{"compound": "S2Se4Zr3", "space_group": "C2/m", "system": "ultrathin sheet, 3 monolayers", "method": "DFT-LDA", "electron affinity [eV]": 5.52}
{"compound": "Bi2ClInS4 (0 1 0) surface", "space_group": "C2/m", "system": "thickness t = 9.7 Å", "method": "DFT (PBEsol)", "electron affinity [eV]": 4.45}
{"compound": "FePbO3", "space_group": "R-3", "system": "sheet, 2 layers", "method": "r²SCAN+rVV10", "electron affinity [eV]": 3.97}
{"compound": "Fr2PoCl4Br2", "space_group": "I4/mmm", "system": "(101) surface, 12.4 Å film", "method": "MS1", "electron affinity [eV]": 3.10}
{"compound": "AsClSe", "space_group": "P3m1", "system": "ultrathin sheet, layer count 1", "method": "PBEsol+D3(BJ)+SOC", "remark": "doubtful", "electron affinity [eV]": 4.26}
{"compound": "Br4CaK2", "system": "(100)-oriented film, thickness ≈ 12 Å, indices referred to the ordered cell, I substituted for the outermost Br", "method": "hybrid DFT (HSE06)", "electron affinity [eV]": 1.69}
{"compound": "As2CdSr2 (1 0 0) surface", "space_group": "Cmc21", "system": "thickness t = 8.8 Å", "method": "hybrid DFT (HSE06)", "electron affinity [eV]": 3.07}
{"compound": "CoAsTe", "space_group": "P213", "system": "(001) surface, 11.8 Å film", "method": "r²SCAN+rVV10", "electron affinity [eV]": 4.65}
{"compound": "CuSe3TlZr (1 1 0) surface", "space_group": "Cmcm", "system": "thickness t = 3.7 Å", "method": "DFT (PBEsol)", "electron affinity [eV]": 4.37}
{"compound": "Cd2OS (1 1 0) surface", "space_group": "Cmc21", "system": "thickness t = 7.0 Å", "method": "MS-B86bl", "remark": "doubtful: the cells may differ in a second way, such as a distortion that only some of them made, so their differences needn't come from the stated change", "electron affinity [eV]": 4.29}
{"compound": "copper indium disulfide (CuInS2)", "system": "(010)-oriented film, thickness ≈ 8 Å, indices referred to the ordered cell, O substituted for the outermost S", "method": "DFT (PBEsol)", "electron affinity [eV]": 4.41}
{"compound": "alpha-PbO2", "space_group": "Pbcn", "system": "(010) surface, 5.9 Å film", "method": "DFT-LDA", "electron affinity [eV]": 6.97}
{"compound": "calcium fluorotitanate (CaTiF6)", "system": "(001)-oriented film, roughly 8 angstroms thick", "method": "DFT-LDA", "electron affinity [eV]": 5.09}
{"compound": "ordered WS1.5Te0.5", "system": "selenium substitutional on sulfur (Se_S) (site 2 of 3) in a sheet, doped with 8.33% selenium", "method": "DFT (r2SCAN)", "remark": "doubtful", "electron affinity [eV]": 4.38}
{"compound": "N2OTaY (1 1 0) surface", "space_group": "Pmc21", "system": "thickness t = 12.5 Å", "method": "DFT (PBEsol)", "electron affinity [eV]": 3.57}
{"compound": "ordered Cd0.4Zn0.6Se (1 0 0) surface", "space_group": "I-4m2", "system": "thickness t = 6.1 Å", "method": "r²SCAN+D3(BJ)-ATM", "electron affinity [eV]": 3.83}